First-principles data

AlN (aluminum nitride), Ca–S defect pair (CaAl–SN), charge 0 by r2SCAN (remark: such values missed their lab check) -> initial-state N 1s binding-energy shift from the perfect crystal (mean over 3 atoms 2.6 Å from the defect's centre) -1.09 eV, initial-state N 1s binding-energy shift from the perfect crystal (one atom 3.8 Å from the defect's centre) 0.47 eV, initial-state N 1s binding-energy shift from the perfect crystal (mean over 3 atoms 4.1 Å from the defect's centre) 0.15 eV
beta-Si3N4 in P63/m, B on Si's site next to Hf on Si's site, charge -1 by r2SCAN (remark: such values missed their lab check) -> initial-state N 1s binding-energy shift from the perfect crystal (one atom 1.0 Å from the defect's centre) -1.50 eV, initial-state N 1s binding-energy shift from the perfect crystal (one atom 1.7 Å from the defect's centre) -0.36 eV, initial-state N 1s binding-energy shift from the perfect crystal (mean over 2 atoms 2.6 Å from the defect's centre) -0.81 eV, initial-state Si 2p binding-energy shift from the perfect crystal (one atom 2.7 Å from the defect's centre) -0.84 eV, initial-state N 1s binding-energy shift from the perfect crystal (mean over 2 atoms 2.7 Å from the defect's centre) -1.23 eV, initial-state Si 2p binding-energy shift from the perfect crystal (mean over 2 atoms 3.1 Å from the defect's centre) -0.52 eV